Crystal  Space group  Method  Average Bader volume of Cs [Å³]  Average Bader volume of Cu [Å³]  Average Bader volume of Cl [Å³]
Cs2CuCl7  I4/mmm  r2SCAN+rVV10  38.0  10.2  28.3